Q: What does r2SCAN on HSE06 geometries give for the Si–Sc complex (Si<sub>Hf</sub>–Sc<sub>Hf</sub>) in o-hafnium dioxide in Pca2<sub>1</sub> (charge -2, spin 1/2, about C1 symmetry, nucleus: O with 1 Si at 1.68 Å and 2 Hf at 2.17 to 2.22 Å, 1.68 Å from the atom with the most spin) (remark: the electron may be partly the host's own; in a test radical the isotropic part was over 25% off the all-electron value)?
A: The isotropic hyperfine interaction with the oxygen-17 nucleus is -69.9 MHz and the axial component of the ¹⁷O hyperfine tensor, (A∥ − A<sub>iso</sub>)/2 is -10.6 MHz.